At the PBEsol ΔSCF on r2SCAN+rVV10 geometries level, a surface Ru atom (bonded to H, 6 Al and 4 Ru, and to Ge of the adsorbate; 0.1 Å above the adsorbate-free surface's top heavy atom; one of 2 alike) beside reacted GeH4 (split into GeH2 (on Ru) and 2 × H (on Ru)) on clean (110) surface of RuAl (adsorbed at an areal density of 1.00/nm²) (remark: its lab check passed, but had no case like this; other products may be lower) shows a core-level Ru 3d5/2 binding-energy shift (relative to the substrate's own line) of 0.19 eV.